{"formula": "monoclinic HfO2", "case": "S-on-O substitution (S(O)), charge +1, spin 1/2, on the O site with 3 Hf at a mean 2.08 Å, about C1 symmetry, nucleus: O with 3 Hf at 2.06 to 2.15 Å, 3.0 Å from the atom with the most spin", "xc": "DFT-HSE06", "remark": "this charge is never the stable one", "p-orbital spin population in the atom's PAW sphere [electrons]": 0.020}
{"formula": "α-quartz SiO2", "case": "P–As defect pair (P(Si)–As(Si)), charge -1, spin 1/2, about C1 symmetry, nucleus: O with 1 Si at 1.59 Å and 1 As at 1.82 Å, 1.82 Å from the atom with the most spin", "xc": "DFT-HSE06", "remark": "this charge is never the stable one", "p-orbital spin population in the atom's PAW sphere [electrons]": 0.025}